First-principles data

| crystal | space group | system | theory | surface energy [J/m²] |
|---|---|---|---|---|
| Sr2La4Ni7Ru5 | C2/m | (001) surface, no spin | r2SCAN meta-GGA | 0.9 |
| Ca<sub>2</sub>CrO<sub>4</sub> (011) surface | Pbam, no. 55 | - | r2SCAN meta-GGA | 0.7 |
| Hf<sub>2</sub>Sb (118) surface | I4/mmm, no. 139 | - | DFT (PBEsol) | 1.5 |
| Ga<sub>2</sub>Se<sub>5</sub> (10-1) surface | C2/m, no. 12 | - | r2SCAN+rVV10 | 0.2 |